First-principles data

1. ordered Hf0.75Zr0.25S1.75Se0.25 (P3m1): r2SCAN+D3(BJ) m_e* 0.72 m_0